First-principles data

1. Th2W2O7 (space group Fd-3m): r²SCAN+U, by a search for non-collinear orders M_tot (noncollinear) 0.00 μB per formula unit
2. FMoO₅V (space group #1): r²SCAN+rVV10 ΔE vs. competing phases 38 meV/atom
3. CCo₄N₅ (space group #115), double counting: fixed, bands: r2scan, kelvin: 600: r²SCAN+DMFT at 600 K with a fixed double counting smaller of the magnetic-ion shares of the valence and conduction band edge states in DMFT, taken as 0 when no gap exists or a wide band sets it 0.00 %
4. YInTiO5 (space group P-4m2): DFT-r2SCAN net magnetization 0.00 μB/atom
5. CaIn (space group #221): DFT-r2SCAN heat of formation -0.58 eV per atom
6. As₄Ni₃Ti₂ (space group #6): r²SCAN+rVV10 D_calc 7.12 g cm⁻³, ΔE vs. competing phases 45 meV/atom, E_coh 4.73 eV per atom, total density of states (TDOS) at EF 0.47 per eV per atom
7. B₂FeO₆V (space group #149): spin-polarised G0W0@HSE06 (with r²SCAN+U's spin-orbit coupling added) CBM spin splitting (G0W0+SOC, HSE06 starting point) 1.69 eV, SOC-corrected G₀W₀ bandgap (HSE06 starting point) 3.28 eV, E(lowest empty d) − E_CBM (G₀W₀/HSE06 + SOC) 0.00 eV
8. Zn3VO5 (space group P21): r²SCAN+U (remark: the magnetic order is undecided) net magnetization 0.00 μB/atom
9. As₄Ca₄Hf (space group #15): DFT-r2SCAN net magnetization 0.00 μB/atom
10. CaH₆Y₃ (space group #166): r²SCANh (remark: the crystal is unstable) ΔE for H₂ release 2.24 eV per molecule
11. CuP₂PdV (space group #115): r²SCAN+rVV10 heat of formation -0.38 eV per atom
12. Mg₃O₅Zr (space group #7): r²SCAN+rVV10 volume per atom 10.4 Å^3/atom